Computed values

We ran one-shot HSE06 on r2SCAN+rVV10 orbitals and geometries on a free-standing (110) slab of monoclinic (P21/c) HfO2 with 12 cation layers (unpassivated) (remark: not checked against measurements; the k-mesh can miss a band edge) and found that its ionisation potential averaged over the two faces is 6.83 eV, its χ (mean of both faces) is 1.51 eV and its computed band gap (counting any surface states) is 5.32 eV.
When a slab model of the orthorhombic Pca21 ZrO2 (110) surface (free-standing, 8 cation layers) (c as the polar axis, uptake of 1 HCl per surface in a 37 Å² cell) is calculated with one-shot HSE06 on r2SCAN+rVV10 orbitals and geometries (remark: not checked against measurements; sensitive to the arrangement of H; the k-mesh can miss a band edge), the ionisation potential averaged over the two faces is 8.71 eV, the χ (mean of both faces) is 3.12 eV and the computed band gap (counting any surface states) is 5.59 eV.
When a free-standing (011) slab of monoclinic (P21/c) Hf0.5Zr0.5O2 with 8 cation layers (hafnium planes alternating with zirconium planes, each surface having 2 oxygen atom(s) per 38 Å² cell replaced with 2 fluorine atoms apiece) is calculated with r2SCAN+rVV10 (remark: not checked against measurements; the k-mesh can miss a band edge), the ionisation potential averaged over the two faces is 9.68 eV, the χ (mean of both faces) is 5.28 eV and the computed band gap (counting any surface states) is 4.41 eV.